A two-dimensional structure of H2S2Sr was studied in HSE12s, where its theoretical minimum direct band gap equals 4.929 eV.
A sheet of GaTeSiAs (two layers, parallel, Te over Te) was studied in HSE06+D3, where its theoretical minimum direct band gap equals 1.512 eV and its binding energy per unit area between the two layers equals 0.197 J/m².
A two-dimensional structure of S2Si (two layers, parallel, S over a deeper S) was studied in HSE06+D3, where its theoretical minimum direct band gap equals 2.945 eV and its binding energy per unit area between the two layers equals 0.235 J/m².
Within LDA, a two-dimensional structure of BSe (two layers, turned 180°, Se over a hollow) is found to have a theoretical minimum direct band gap of 2.880 eV.
A two-dimensional structure of GaSe (two layers, parallel, Se over Se) was studied in HSE06+D3, where its theoretical minimum direct band gap equals 2.529 eV and its binding energy per unit area between the two layers equals 0.137 J/m².
Within r²SCAN, a two-dimensional structure of HSe2V (two layers, turned 180°, Se over H) is found to have a theoretical minimum direct band gap of 1.954 eV.
Within HSE06+D3, a two-dimensional structure of NiO2 is found to have a theoretical minimum direct band gap of 3.225 eV.